Calculated properties

## Ca4GeS5 (space group I4)
PBEsol results
static k value: 23.1

## LiTiRhGe (space group F-43m)
PBEsol results
static k value: 31.2

## CdLa2PbO6 (space group R3)
r²SCAN results
static k value: 19.3

## ZnCd2S2Se (space group Imm2)
PBEsol results
remark: doubtful
static k value: 10.2

## Cs3RbHFBr2 (space group Pm)
r²SCAN results
static k value: 8.4

## KAgF6 (space group R-3m), external pressure of 1.5 GPa
PBEsol results
static k value: 5.6

## Sr2RuH6 (space group Fm-3m)
r²SCAN results
static k value: 9.8

## LiAgAl2S4 (space group I-42m)
r²SCAN results
static k value: 7.0